PdGe2 (space group Cmce); r2SCAN meta-GGA; distance from Ge to its farthest first-shell neighbor: 2.663 Å
Au$_{2}$Ag$_{2}$Ga (space group C2/c); SG4; calculated energy gap: 0.0 eV
SrTaH7 (space group P21/m), at 12 GPa; HSE06 hybrid DFT; calculated energy gap: 1.8 eV
In$_{2}$BiTe (space group R$\bar{3}$m); r2SCAN meta-GGA; volume per atom: 30 Å³ per atom
Hg4STe3 (space group P-43m); r2SCAN meta-GGA (remark: doubtful); heat of formation: -0.2 eV atom⁻¹
ZrPtAl (space group P$\bar{6}$2m), -2% uniaxial deformation along [1$\bar{1}$00]; HSE06 hybrid DFT; calculated energy gap: 0.0 eV
ordered Ba$_{0.5}$Ca$_{0.5}$TiO$_{3}$ (space group Amm2), (010) biaxial strain, ε = +3%; MACE-MPA-0 (machine-learned potential); E$_{strained}$ − E$_{unstrained}$: 16.93 meV/atom; average in-plane stress (tensile positive): 6.610 GPa
ordered VCl$_{0.5}$I$_{2.5}$ (space group Amm2); optPBE-vdW; magnetic moment per atom: 0.5 μB per atom
PrSeCl (space group P4/nmm), at the lattice parameters of PrTeCl; LC-ωPBE; magnetic moment per atom: 0.7 μB per atom
Sc2Sb2S3Te3 (space group P2/m); BEEF-vdW; volume per atom: 29 Å³ per atom
YGaCO (space group R$\bar{3}$m); SevenNet-0 (machine-learned potential); bulk modulus B: 155 GPa
Sr$_{4}$CrFeO$_{6}$ (space group C2/m), +1.6% uniaxial deformation along [001]; r2SCAN meta-GGA; distance from Sr to its farthest first-shell neighbor: 2.676 Å; ⟨ε$_{⊥}$⟩: -0.353 %